Computed values

With transition-state theory on PBEsol with r²SCAN+rVV10's prefactor, we obtain for a single Si adatom on Re(0001) (remark: the same calculation in r2SCAN+rVV10 missed its lab check on barriers) a single-path hopping rate in the most favorable direction at 25 °C of 6.9e+08 s⁻¹, a single-path hopping rate in the most favorable direction at 100 °C of 3.9e+09 s⁻¹, a single-path hopping rate in the most favorable direction at 250 °C of 2.9e+10 s⁻¹ and a single-path hopping rate in the most favorable direction at 400 °C of 8.7e+10 s⁻¹.
With ωB97M-V//ωB97X-D3(BJ), we obtain for the gas-phase protolysis Ta(NH2)I4 + NH3 → Ta(NH2)2I3 + HI an Eckart tunneling correction factor for the highest transition state at 100 °C of 1.2, an Eckart tunneling correction factor for the highest transition state at 200 °C of 1.1, an Eckart tunneling correction factor for the highest transition state at 300 °C of 1.1 and an Eckart tunneling correction factor for the highest transition state at 400 °C of 1.1.
With r²SCAN on an unrelaxed geometry taken from a crystal, we obtain for gaseous Fe3(CO)9Te2 (from the crystal structure (P-1, Z = 2, primitive cell)) an energy of S = 1 above S = 0 of 153 kJ/mol, an energy of S = 2 above S = 0 of 320 kJ/mol, an energy of S = 3 above S = 0 of 486 kJ/mol, an energy of S = 4 above S = 0 of 726 kJ/mol, an energy of S = 5 above S = 0 of 953 kJ/mol and an energy of S = 6 above S = 0 of 1272 kJ/mol.
With DFT-LDA, we obtain for a parallel WSi2N4 bilayer sliding from AbBcBbA BcCaCcB to AbBcBbA CaAbAaC stacking (out-of-plane pressure of 4 GPa, stacking labeled bottom to top, anions in uppercase) (remark: not checked against measurements) a line energy of a shear domain wall in the Frenkel-Kontorova model of 2.347 eV/nm, a tensile-type domain boundary energy (Frenkel-Kontorova) of 3.947 eV/nm and a FK-model width of a tensile domain boundary of 8.36 nm.
With PBE0-D3(BJ)/SMD//B3LYP-D4, we obtain for the aqueous cleavage of the Ge-H bond of GeH2(GeH3)-H (a cluster model of germanium) by water (helped by H3PO4) (3 further explicit waters, etchant at 1 mol/L, direct path with no adduct) (remark: this method missed its lab check; the change with temperature is unreliable; ωB97M-V's barriers for Ge and SiGe are far above those from measured etch rates) a log10 of the per-bond transition state theory rate in s⁻¹ at 80 °C in 1 M etchant of -10.3 and a log10 of the per-bond transition state theory rate in s⁻¹ at 160 °C in 1 M etchant of -7.7.
With optB88-vdW//rev-vdW-DF2, we obtain for the reaction SiH2Cl2* → SiH2Cl* + Cl* on Si-terminated CoSi2(111) precovered with 3.4 (EtCp) per nm² (1.49 nm² cell) (remark: not checked against measurements; the layer rearranges into a lower form than its reference; the layer has a lower arrangement that the search missed) a surface reaction energy ΔE, each adsorbate in its own cell of 0.40 eV.
With HSE06 hybrid DFT, we obtain for near-interface Ga vacancy in a pseudomorphic In0.5Ga0.5As/InP(001) heterostructure (8.1 Å from the interface 1 plane, in In0.5Ga0.5As, coordinated to 4 As) (remark: one site in one model; a broken-symmetry spin state; this method missed its lab check) a U_eff (q = -2) of 0.32 eV.
Calculations on an ordered monolayer of the phosphonic acid C18H39O3P (R-PO(OH)2 → RPO3H* + H*, R = octadecyl, H* on a surface anion) on bare (110) surface of RuO2 (surface density 3.4 molecules per nm², 2 in each cell) with r²SCAN+rVV10 on rev-vdW-DF2 geometries (remark: this kind of calculation missed its lab check; r2SCAN+rVV10's magnetism here may be an artefact; such changes were mostly too negative; a proton has passed between the heads, so the equation gives their average form; without spin, though the layer may be magnetic) yield an overlayer-induced change in work function ΔW of -0.41 eV.
With r²SCAN molecular dynamics, we obtain for the recoil ejection of O from the surface of reconstructed clean m-HfO2(001) surface (1.06 nm² slab at 0 K, O launched along the outward normal from 1.59 Å below the top atom, 3 bonds to substrate Hf) (remark: not checked against measurements; from the kinematics of one elastic head-on hit from behind, so not a sputtering threshold) a He ion energy required to give the threshold recoil in a head-on elastic collision of 18.7 eV, a Ne ion energy required to give the threshold recoil in a head-on elastic collision of 12.2 eV, an Ar ion energy required to give the threshold recoil in a head-on elastic collision of 14.7 eV, a Kr ion energy required to give the threshold recoil in a head-on elastic collision of 22.3 eV, a Xe ion energy required to give the threshold recoil in a head-on elastic collision of 31.0 eV and a threshold electron energy for knock-on ejection of 81.1 keV.
With r2SCAN meta-GGA, we obtain for Zr_Al-B_Al in AlN (charge +1, C1 symmetry, local vibrational mode: the 2nd highest of 3 found about its light atoms, mostly of atoms other than the defect's B, in a phonon gap) (remark: its lab check passed, but had no case like this; the structure may be metastable in r2SCAN; the defect has a further local mode, which wasn't calculated) a harmonic vibrational frequency shift on substituting ¹⁰B for the defect's ¹¹B of 1.1 1/cm.
With rev-vdW-DF2, we obtain for *CCHCHCHCHC + *O → *CCHCHCHCC + *OH on Ir(100) (remark: this method missed its lab check) an activation barrier from reactants adsorbed at infinite separation of 1.31 eV.
Calculations on the reaction Si-N + CH3OH → Si-OCH3 + H-N of one molecule with one Si-N bond in amorphous SiOCN with 11% H (modelled as Si40O40N18C10H14) (lowest found in a search over such bonds) with rev-vdW-DF2 on r²SCAN+rVV10 geometries (remark: barely checked against measurements; the glass is a bond-switching model; probably about 0.2 eV too low, to judge by coupled cluster on molecules; the attacked bond doesn't fully break) yield a barrier height ΔE‡ relative to the infinitely separated molecule and glass of 0.05 eV.
With r²SCAN+rVV10//rev-vdW-DF2, we obtain for CH3O adsorbed on Ru(10-15) precovered with 8.9 CO per nm² (1.35 nm² cell) (remark: the same calculation in rev-vdW-DF2 missed its lab check on clean surfaces; the layer rearranges into a higher form than its reference, and a lower one may exist; the search may have missed a lower arrangement of the layer) a formation energy referenced to gas-phase CH4, H2O and H2 of 0.14 eV and a change in adsorption energy relative to the clean surface (positive = weaker binding) of 0.19 eV.
Calculations on an O atom (bonded to 3 In and 1 Zn; 3.80 Å from the defect) at an O vacancy with one H 3.6 Å away (charge -1; as H on metal; the missing O was bonded to 3 In and 1 Ga; the metals nearest to the vacant site are Zn at 1.5 Å, Ga at 1.6 Å, In at 2.5 Å, Zn at 2.8 Å and Zn at 3.5 Å) in amorphous indium gallium zinc oxide with an atomic ratio of In:Ga:Zn = 3:1:2 with r2SCAN meta-GGA (remark: such values missed their lab check; a learned potential made the glass; it may ionize in a larger cell; metals trap two of the electrons, and in HSE06 such forms are almost never as stable as charge +1) yield a nuclear quadrupole coupling constant C_Q of ¹⁷O of 1.04 MHz and a quadrupole asymmetry parameter η of 0.86.
Calculations on the aqueous cleavage of the B-O bond of BF2-OSi(OH)3 (a cluster model of borosilicate glass) by H3PO4 with H3O⁺ (3 further explicit waters, etchant at 1 mol/L, its parts already together, associative path) with LC-ωPBE-D3(BJ)/SMD//B3LYP-D4 (remark: this method missed its lab check) yield a Gibbs energy of activation at 25 °C taken as the largest increase from the reactants or any preceding minimum of 56.2 kJ/mol and a log10 of the per-bond transition state theory rate in s⁻¹ at 25 °C with 1 M preformed etchant complex of 2.9.
Calculations on the elementary step AlH(CH3)2* → Al(CH3)2* + H* on the Al termination of Al3Ta(110) at 8.6 nm⁻² Cl precoverage (surface cell area 1.4 nm²) with rev-vdW-DF2 (remark: this method missed its lab check on clean surfaces' barriers; the layer has a lower arrangement that the search missed; the surface itself rearranges; counts from the reactant's rearranged layer; may include a further rebuilding of the surface; the barrier may be too low, as DFT didn't follow the whole path; it binds differently on the clean surface) yield a transition-state destabilization relative to the clean surface, both energies referenced to the gas (positive = less stable) of 0.16 eV.
With r²SCAN on HSE06 geometries, we obtain for Pt_i in α-Al2O3 (R-3c) (charge +1, spin 1/2, about C1 symmetry, nucleus: Al with 6 O at 1.84 to 2.01 Å, 4.0 Å from the atom with the most spin) a quadrupole coupling constant C_Q(²⁷Al) of 2.28 MHz and a Voronoi spin population of the atom of 0.006 electrons.
Calculations on F_i-Nb_Zr in monoclinic ZrO2 (charge -1, spin 1/2, about C1 symmetry, nucleus: Zr with 7 O at 2.06 to 2.24 Å, 3.42 Å from the atom with the most spin) with DD-PBE0 on HSE06 geometries (remark: hardly checked against measurements for such a metal; the isotropic part is numerically unsure by about 3 MHz; the isotropic part lacks core polarization) yield an a_iso(⁹¹Zr) of -8.11 MHz.
Calculations on V_Ga-Al_Zn in InGaZnO4 (P2/m) (ordered cations, spin moment of 1 μB in the -1 charge state and 0 μB in the -2 charge state) with HISS (remark: one charge is never the lowest (negative U); the same atoms are lower as another defect; such barriers missed their lab check, and real ones can be far lower) yield a ΔE_b for electron capture, q = -1 (classical, from potential energy curves along the configuration coordinate) of 0.05 eV, a Marcus barrier for electron capture in charge state -1 of 0.08 eV and a Marcus-theory energy barrier to hole capture, initial charge -2 of 0.07 eV.
Calculations on an ordered monolayer of the alcohol C4H10O (R-OH → RO* + ½ H2, R = butyl) on bare Mo(110) with rev-vdW-DF2 (remark: not checked against measurements; a small difference, which magnifies errors) yield a ΔE per added molecule (3.58 → 4.09 molecules/nm², ΔE < 0 favorable) of -1.5 eV and a ΔE per added molecule (4.09 → 4.77 molecules/nm², ΔE < 0 favorable) of -1.4 eV.
With r2SCAN meta-GGA, we obtain for an O atom (bonded to 3 Ga; to 4 Ga without the defect; 1.97 Å from the defect) at an O vacancy (charge 0; the missing O was bonded to 3 Ga; nearest metals Ga at 2.1 Å, Ga at 2.1 Å, Ga at 2.3 Å, Ga at 3.0 Å and Ga at 3.2 Å) in non-crystalline Ga2O3 (remark: not checked against measurements; a learned potential made the glass; with the core hole its sign may differ) an O 1s binding energy shift in the initial-state approximation, relative to the O mean in the pristine film of 0.35 eV and an initial-state contribution to the O 1s binding energy shift, referenced to the same atom with no defect present of 0.57 eV.
Calculations on a C atom (in a molecule with no bond to the surface; bonded to 3 H and C; one of 3 alike) of intact adsorbed (3-aminopropyl)triethoxysilane on OH-terminated α-cristobalite SiO2(101) bearing 4.9 single Si–OH groups per square nanometer (at a coverage of 0.61/nm²) with r²SCAN ΔSCF on r²SCAN+rVV10 geometries (remark: not checked against measurements) yield a core-level C 1s binding-energy shift (relative to C bonded to 3 H and C in gaseous APTES) of -0.11 eV.
Calculations on a Ga atom (bonded to 4 O; 3.92 Å from the defect) at interstitial H (charge -1; as H on metal; nearest metals Ga at 1.7 Å, Ga at 1.8 Å, Ga at 2.7 Å, Ga at 3.2 Å and Ga at 3.2 Å) in amorphous In-Ga oxide (In:Ga = 1:5) with r2SCAN meta-GGA (remark: such values missed their lab check; a learned potential made the glass; usually not the lowest form at this charge) yield a ⁷¹Ga quadrupolar coupling constant C_Q of -19.1 MHz and a quadrupole asymmetry parameter η of 0.46.
Calculations on Al_5 on TiN(111):F, with F in all sites of the next N layer (most stable flat-lying geometry) with r²SCAN+rVV10 (remark: a lower flat form between the capping groups may have been missed; an idealized termination) yield a min. d(Al–Al), intracluster of 2.48 angstrom, a closest contact with a surface F atom of 3.08 angstrom, a m_s of the cluster (Hirshfeld, net) of 0.8 μ_B and an adhesion energy relative to the free cluster frozen in its supported geometry (positive = bound) of 0.59 eV.